DFT results

Formula; Case; Method; Remark; Result
reaction Ru(EtCp)* + H* → Ru* + EtCpH* on Al/Ru-terminated RuAl(110); EtCpH: 1-ethylcyclopentadiene; rev-vdW-DF2; DFT didn't follow the whole path; "Ru-C distance in the transition state (breaking bond) 2.29 Å; C-H distance in the transition state (forming bond) 1.41 Å; magnitude of the transition state's imaginary frequency (rigid slab) 729 cm-1; net Bader charge on the adsorbate in the transition state -0.93 e; zero-point correction to the forward barrier -0.08 eV"
reaction Ru(CH3)Cp(CO)2* → RuCp(CO)2* + CH3* on Ru(0001) precovered with 10.1 O per nm²; slab area 1.59 × 10⁻¹⁴ cm² per cell; rev-vdW-DF2; -; "Ru-C distance in the transition state (breaking bond) 3.06 Å; magnitude of the transition state's imaginary frequency (rigid slab) 40 cm-1; net Bader charge on the adsorbate in the transition state 0.60 e; zero-point correction to the forward barrier -0.02 eV"